{"formula": "Al2 Ga1 O6 Sc1", "sg": "P-3m1", "xc": "r2SCAN", "formation energy [eV/atom]": -3.09}
{"formula": "zinc-blende SiGe", "sg": "F-43m", "xc": "PET-OMat-S (machine-learned potential)", "formation energy [eV/atom]": 0.03}
{"formula": "C5 Ge6 Si1", "sg": "Cm", "xc": "vdW-DF-cx", "remark": "doubtful: it includes the strain energy of another functional's geometry", "formation energy [eV/atom]": 0.72}
{"formula": "Bi1 Ca2 O6 Ta1", "sg": "P2_1/c", "xc": "PBEsol", "formation energy [eV/atom]": -2.53}
{"formula": "Cd1 In2 O6 Sn1", "sg": "P-3m1", "xc": "rev-vdW-DF2", "formation energy [eV/atom]": -1.48}
{"formula": "ordered GaP0.25As0.5Sb0.25", "sg": "Pm", "xc": "PBE", "formation energy [eV/atom]": -0.28}
{"formula": "SnSi2CGe2", "sg": "P3m1", "xc": "PBE", "formation energy [eV/atom]": 0.55}
{"formula": "Os1 S6 Sr2 Ti1", "sg": "I4/m", "xc": "LDA", "remark": "doubtful: it includes the strain energy of another functional's geometry", "formation energy [eV/atom]": -1.30}